Simulation summary

KLi2SbS4 in #121
functional: r²SCAN
static permittivity: 7.3